Calculated properties

Crystal & Space group & System & Method & Remark & Result \\
\hline
ordered Hf$_{1.5}$Zr$_{0.5}$N & P$\bar{3}$m1, trigonal & - & optPBE-vdW & - & N(E) within ~0.4 eV of E$_{F}$ 0.676 states/eV per atom \\
Tl$_{3}$OAt(10$\bar{1}$0) slab & P6$_{3}$/mmc, hexagonal & 12.4 Å thick & r2SCAN+D4 & - & E$_{vac}$ − E$_{CBM}$ 3.31 eV \\
L12-ordered PtFe$_{3}$ & - & silicon incorporated on the platinum sublattice (Si$_\text{Pt}$), on 1 of 8 sublattice sites & hybrid DFT (HSE06) & doubtful & total spin magnetic moment of the cell 74.43 μ_B \\
Pd$_{5}$AgPt$_{2}$Mg$_{4}$ & C2/m, monoclinic & - & DFT (r2SCAN) & - & mass density 9.960 g/cm³; mean distance to the closest neighbouring atom 2.729 Å; lattice constant a 7.981 Å; lattice parameter b 7.761 Å; unit-cell parameter c 6.388 Å; lattice angle β of the conventional cell 108.2 deg \\